{"compound": "zincite (zinc(II) oxide)", "system": "nearest-neighbor Liᵢ–N_O pair, charge +1, spin 1/2, about Cs symmetry, nucleus: Zn with 3 O at 1.91 to 2.08 Å, 1 N at 1.96 Å and 1 Li at 2.38 Å, 1.96 Å from the atom with the most spin, mean of 2 alike", "method": "r2SCAN on HSE06 geometries", "quadrupole coupling constant of ⁶⁷Zn [MHz]": 25.9, "spin density integrated over the atom's Voronoi cell [electrons]": 0.009}